Calculated properties

According to DFT-PBE, uranium iridium germanide (UIr2Ge2) (space group P4/nmm) has a heat of formation of -0.5 eV per atom.

At the DFT-PBE level, chalcopyrite AlGaN2 shows a heat of formation of -0.9 eV per atom.

According to DFT-r2SCAN, Na3Cs3Se4Cl2 (space group P-62m) has a heat of formation of -1.4 eV per atom.

According to DFT-r2SCAN, PbMnO4B (space group Pnma) has a heat of formation of -2.1 eV per atom.

At the DFT-r2SCAN level, zinc tungsten nitride (ZnWN2) (space group P6_3mc) shows a heat of formation of -0.4 eV per atom.

At the DFT-r2SCAN level, LiBaBr3 (space group P21/m) shows a heat of formation of -2.2 eV per atom.

According to DFT-r2SCAN, zirconium iron silicide (ZrFe2Si2) (space group I4/mmm) (nonmagnetic calculation) has a heat of formation of -0.5 eV per atom.

According to DFT-PBE, the Sm-Zn compound Sm2Zn17 (space group R-3m) has a heat of formation of -0.3 eV per atom.

According to r2SCAN+U, Mn2GeTcO6 (space group R3) has a heat of formation of -1.9 eV per atom.

According to r2SCAN0, sodium lithium chloride (NaLiCl2) (space group P4/nmm) has a heat of formation of -2.0 eV per atom.

According to DFT-r2SCAN, strontium iron nickel arsenide (Sr2Fe3NiAs4) (space group P-1) has a heat of formation of -0.7 eV per atom.

According to r2SCAN+rVV10, Y2CI (space group P6_3/mmc) has a heat of formation of -1.0 eV per atom.

At the r2SCAN+U level, NaMnF3 (space group Fddd) shows a heat of formation of -2.9 eV per atom.

According to DFT-r2SCAN, lithium titanium chloride (Li3TiCl6) (space group Pmma) has a heat of formation of -2.0 eV per atom.

According to r2SCAN+U, Mn9O8F2 (space group C2) has a heat of formation of -2.1 eV per atom.

At the r2SCAN+rVV10 level, Bi2CsBS5 (space group P2_1/m) shows a heat of formation of -0.6 eV per atom.

According to DFT-PBE, the La-Co-Pd compound LaCoPd4 (space group P4/mmm) has a heat of formation of -0.5 eV per atom.

According to DFT-r2SCAN, cesium silver antimonide (Cs2AgSb) (space group Cmcm) (nonmagnetic calculation) has a heat of formation of -0.5 eV per atom.

According to DFT-r2SCAN, BaCa(CO3)2 (space group C2) has a heat of formation of -2.4 eV per atom.

At the HSEsol level, Zr2BrCl3 (space group Pnma) shows a heat of formation of -1.8 eV per atom.

According to r2SCAN+U, CrFeTeO6 (space group P-42_1m) has a heat of formation of -1.7 eV per atom.

According to r2SCAN+D3, 4H diamond (C) (space group P63/mmc) has a heat of formation of 0.1 eV per atom. When C (diamond, Fd-3m) is measured, the formation enthalpy is 1.895 kJ/mol, or 0.01964 eV/atom (298 K).

According to DFT-r2SCAN, α-PbO2 (space group Pbcn) (no spin) has a heat of formation of -1.0 eV per atom. Experimentally, PbO2 (α, Pbcn) has a formation enthalpy of -265.8 kJ/mol (298 K).

According to DFT-r2SCAN, Sc5Hf5Ni9 (space group I-4) has a heat of formation of -0.4 eV per atom.